According to r²SCAN+SOC, TaNb$_2$Au$_6$Ga$_3$ (Cmmm) has an E$_{form}$ of -0.12 eV per atom.

At the r2SCAN level, HfTiNS (P$\bar{3}$m1) shows an E$_{form}$ of -1.72 eV per atom.

At the optPBE-vdW level, Pb2SiC (P3m1) shows an E$_{form}$ of 0.64 eV per atom.

At the r2SCAN level, Ba2Ca6Zn3Ag (I4mm) shows an E$_{form}$ of -0.15 eV per atom.

According to MS-PBEl, Ti$_3$In (P4/mmm) (remark: doubtful: it includes the strain energy of another functional's geometry) has an E$_{form}$ of -0.14 eV per atom.

According to BEEF-vdW, TiRuAl$_2$ (P$\bar{6}$m2) has an E$_{form}$ of -0.38 eV per atom.

According to TM, GaAlNSb (Cc) has an E$_{form}$ of -0.26 eV per atom.

At the r2SCAN level, Ti2VC2Si (P-6m2) shows an E$_{form}$ of -0.86 eV per atom.

According to rSCAN, Mg$_2$ScZrAu$_2$In$_2$ (P$\bar{4}$m2) (remark: doubtful: it includes the strain energy of another functional's geometry) has an E$_{form}$ of -0.49 eV per atom.

According to r2SCAN, PbZn4Te5 (Imm2) has an E$_{form}$ of -0.47 eV per atom.

According to PBEsol, Cs$_2$NaGaBr$_6$ (Fm$\bar{3}$m) has an E$_{form}$ of -1.50 eV per atom.

According to optB88-vdW, Ta$_5$Ru (Cmmm) (remark: doubtful: it includes the strain energy of another functional's geometry) has an E$_{form}$ of -0.19 eV per atom.